a-InGaZnO (In:Ga:Zn = 1:1:2), H atom (neighbours Zn at 1.76 Å (which has 4 O), Zn at 1.77 Å (4 O); nearest O at 2.50 and 2.52 Å) at interstitial H (charge -1; as H on metal; nearest metals Zn at 1.8 Å, Zn at 1.8 Å, Zn at 2.5 Å, Zn at 2.7 Å and In at 3.0 Å) by LAK on r2SCAN geometries (remark: such values missed their lab check, which had only other elements; a learned potential made the glass; usually not the lowest form at this charge) → C_Q (e²qQ/h) of ²H -0.032 MHz, quadrupole asymmetry parameter η 0.76
aqueous oxidation of the Si-Si bond of SiF3-SiH2CH3 (a cluster model of carbon-doped silicon) by HO2⁻, with 3 extra water molecules treated explicitly, 1 mol L⁻¹ etchant, oxidation via a multistep mechanism by r2SCAN-D4/SMD//B3LYP-D4 (remark: this method missed its lab check; no saddle was found, so a constrained structure stands in for it) → Gibbs free energy of the first transition state (Si-O bond formation) relative to the separated reactants at 25 °C 19.1 kJ/mol
gas-phase reaction ReCl5 + CH3OH → Re(CH3O)Cl4 + HCl by transition-state theory with Eckart tunneling on CCSD(T)//ωB97X-D3(BJ) (remark: the same calculation in ωB97M-V missed its lab check on rates; strong spin-orbit coupling is left out; its basis overbinds saddles with such heavy atoms, so the barrier is probably too low) → log₁₀[k_∞(100 °C)/(cm³ molec⁻¹ s⁻¹)] -14.1, log₁₀[k_∞(200 °C)/(cm³ molec⁻¹ s⁻¹)] -14.1, log₁₀[k_∞(300 °C)/(cm³ molec⁻¹ s⁻¹)] -14.0, log₁₀[k_∞(400 °C)/(cm³ molec⁻¹ s⁻¹)] -13.9
zincblende GaP, P_Ga defect, charge +1, spin 1/2, about C3v symmetry, nucleus: Ga with 4 P at 2.35 to 2.43 Å, 4.57 Å from the atom with the most spin, mean of 6 alike by PBEsol on HSE06 geometries → net spin within the atom's Voronoi cell 0.002 electrons